Simulation summary

Q: What does HSE06-D3(BJ)//r2SCAN+rVV10 give for the reaction Hf(NMe3)* + 4 F* → Hf vacancy + HfF4(NMe3)(g) at a top Hf atom (originally bonded to 6 F; already out on the surface, 6.3 Å from its lattice site) on fluorinated (-111) surface of monoclinic HfO2 with 18.3 F atoms per nm² (in a rebuilt form of the surface, 1.31 nm² cell) (remark: not checked against measurements; the surface has many rebuilt forms, and lower ones may exist; the surface is metastable, as it has a lower form)?
A: The energy to desorb the etch product is 3.10 eV.

Q: What does PBEsol ΔSCF on r2SCAN+rVV10 geometries give for a C atom (in C2H6Pt; bonded to 3 H and Pt, and to Ni of the surface) of reacted Pt(MeCp)Me3 (split into C2H6Pt (on Ni and Si), C6H7 (on Ni and Si) and CH3 (on Si)) on bare NiSi(010), in the setting Pnma, whose b is the shortest axis (coverage 0.89 per nm²) (remark: not checked against measurements; the thin slab distorts; the surface is metastable, as it has a lower form; other products may be lower)?
A: The C 1s XPS chemical shift vs. C bonded to 3 H and Pt in gas-phase (MeCp)PtMe3 (adsorbate-free surface work function added) is -1.13 eV.

Q: What does rev-vdW-DF2 on r2SCAN+rVV10 geometries give for the reaction La-O + NH3 → La-NH2 + H-O of one molecule with one La-O bond in amorphous La2Si2O7 (mean over 3 typical bonds) (remark: barely checked against measurements; a learned potential made the glass; probably about 0.2 eV too low, to judge by coupled cluster on molecules; the search is unsure in glasses with a metal; at some sites the attacked bond doesn't fully break; a higher saddle may lie on the way; at some sites it includes a lasting rearrangement of the glass; at some sites a higher saddle may lie on the way)?
A: The TS energy (relative to the isolated molecule and bare glass) is 1.68 eV.

Task: estimate the r2SCAN+rVV10 result for a lone Au adatom on biaxially stretched single-layer MoS2 (1.5% tensile strain) (remark: this method missed its lab check on metal adatoms).
Answer: adatom adsorption energy, E_ads = E(slab+atom) − E(slab) − E(atom) -1.051 eV

Task: estimate the rev-vdW-DF2//r2SCAN+rVV10 result for CoCp2 adsorbed on bare wurtzite ZnO(10-10) (coverage 0.75 per nm², intact) (remark: not checked against measurements; the gap nearly closes, so it's sensitive to the cell and method).
Answer: adsorption energy E_ads (negative = exothermic) -1.10 eV

Q: What does transition-state theory on PBEsol give for one adsorbed Co atom on an Rh(110) substrate (remark: the same calculation in r2SCAN+rVV10 missed its lab check on barriers)?
A: The k_hop per path along the easiest direction (T = 25 °C) is 20000 s⁻¹, the k_hop per path along the easiest direction (T = 100 °C) is 810000 s⁻¹, the k_hop per path along the easiest direction (T = 250 °C) is 5.6e+07 s⁻¹ and the k_hop per path along the easiest direction (T = 400 °C) is 5.9e+08 s⁻¹.

Task: estimate the LAK on r2SCAN geometries result for an In atom (bonded to 5 O; 3.89 Å from the defect) at an O vacancy (charge +2; the missing O was bonded to 4 In; nearest metals In at 2.5 Å, In at 2.5 Å, In at 2.5 Å, In at 2.7 Å and In at 3.5 Å) in amorphous In2O3 (a-In2O3) (remark: such values missed their lab check, which had only other elements; a learned potential made the glass).
Answer: ¹¹⁵In nuclear quadrupole coupling constant (C_Q) -217 MHz

Task: estimate the PBEsol ΔSCF on r2SCAN+rVV10 geometries result for a C atom (in C7H9O3Ru; bonded to H, 2 C and Ru; one of 2 alike) of the adsorbed product of the step O-Ru(EtCp)* + O3 → O-Ru(EtCpO3)* (earlier: Ru(EtCp)(dmpd) binds at O-H and loses dmpd as Hdmpd; dmpd = 2,4-dimethylpentadienyl) on α-cristobalite SiO2(101) with 4.9 single silanols per nm² (coverage 0.61 per nm²) (remark: its lab check passed, but had no case like this; the product may have lower forms).
Answer: C 1s BE (vs. E_vac of the adsorbate-free surface, one-point calibration to experiment) 290.23 eV

Task: estimate the rev-vdW-DF2 result for an ordered monolayer of the alcohol C12H26O (R-OH → RO* + ½ H2, R = dodecyl) on clean gold (111) surface (4.58 molecules per nm², 1 per cell) (remark: this kind of calculation missed its lab check; such tilts were far too large; without the herringbone reconstruction).
Answer: chain tilt angle from the surface normal 39 °

Q: What does optB86b-vdW on r2SCAN geometries give for Ca migration by the vacancy mechanism in RuAl (Pm-3m) (on Ru's site, paired with a vacancy of Ru) (remark: the same calculation in r2SCAN missed its lab check; an upper bound)?
A: The Ea for diffusion at constant cv is 1.83 eV.

Task: estimate the hybrid DFT (HSE06) result for a substitutional Sb impurity at the Ga site in gallium phosphide GaP (in its lowest form at each charge) (remark: not checked against measurements).
Answer: thermodynamic transition level ε(+2/+1) relative to the valence band maximum at a hydrostatic volumetric strain of -1.5% 1.078 eV, thermodynamic transition level ε(+2/+1) relative to the valence band maximum at a hydrostatic volumetric strain of +1.5% 1.043 eV, defect level E(+2/+1) − Ev, (001) biaxial strain of -2% 0.995 eV, defect level E(+2/+1) − Ev, (001) biaxial strain of +2% 0.888 eV, defect level E(+2/+1) − Ev, uniaxially stressed along [110] to -1% strain 0.996 eV and defect level E(+2/+1) − Ev, uniaxially stressed along [110] to +1% strain 1.003 eV

Q: What does r2SCAN+rVV10 on rev-vdW-DF2 geometries give for an ordered monolayer of the phosphonic acid C12H11O3P (R-PO(OH)2 → RPO3H* + H*, R = biphenyl-4-yl, H* on a surface anion) on bare (10-10)-oriented AlN surface (3.24 molecules per nm², 1 per cell) (remark: not checked against measurements; protons moved, so the layer isn't quite the equation's product)?
A: The monolayer formation energy per molecule from the uncoated substrate and the vapor (negative values favorable) is -7.59 eV.

Q: What does r2SCAN on HSE06 geometries give for N on O's site next to Si on Hf's site in HfSiO4 (I41/amd) (charge 0, spin 1/2, about Cs symmetry, nucleus: Si with 3 O at 1.63 to 1.64 Å and 1 N at 1.78 Å, 1.78 Å from the atom with the most spin)?
A: The spin density integrated over the atom's Voronoi cell is 0.009 electrons.

Q: What does hybrid DFT (HSE06) give for the Hf–Sr complex (Hf_La–Sr_La) in A-type La2O3 (in its lowest form at each charge) (remark: the supercell may bias an open shell's anisotropy; unreliable, as a carrier is only weakly bound; not checked against measurements)?
A: The formation enthalpy change ΔHf of the defect (q = -1, EF = E_VBM) at -1.5% hydrostatic volumetric strain is 30 meV, the formation enthalpy change ΔHf of the defect (q = -1, EF = E_VBM) at +1.5% hydrostatic volumetric strain is -58 meV, the formation enthalpy change of the defect in charge state -1 with -2% equibiaxial strain in the (001) plane, Fermi energy at the valence-band edge is -210 meV, the formation enthalpy change of the defect in charge state -1 with +2% equibiaxial strain in the (001) plane, Fermi energy at the valence-band edge is -57 meV, the formation energy at -1% strain under [100] uniaxial stress relative to the unstrained crystal, charge state -1, energetically most favourable orientation, Fermi level at the valence band maximum is -54 meV and the formation energy at +1% strain under [100] uniaxial stress relative to the unstrained crystal, charge state -1, energetically most favourable orientation, Fermi level at the valence band maximum is -19 meV.

Task: estimate the LAK ΔSCF on r2SCAN geometries result for the nearest metal to an H on metal at an O vacancy holding one H (charge -1; with two electrons trapped on metals) in amorphous 2:1:1 indium-gallium-zinc oxide (remark: not checked against measurements; a learned potential made the glass; without the cell's charged background, about 0.2 eV higher per unit of positive charge; most sites may ionize in a larger cell; some sites aren't minima in HSE06; some sites include a lasting rearrangement of the glass; most sites are probably less stable than at charge +1).
Answer: mean shift in Ga 2p core-electron binding energy (ΔCEBE) across 10 sites where the atom is gallium, measured from that element's average in the defect-free film -0.09 eV, Ga 2p BE shift vs. the defect-free film's Ga mean (lowest of 10 Ga sites) -0.66 eV and Ga 2p chemical shift with respect to the average Ga 2p binding energy in the defect-free film, highest of 10 sites where that atom is gallium 0.28 eV

Task: estimate the ωB97M-V//ωB97X-D3(BJ) result for the gas-phase dissociation LaCl2(OSiMe3)⁻ → LaCl2⁻ + OSiMe3 (remark: not checked against measurements).
Answer: dissociation energy at 0 K 5.60 eV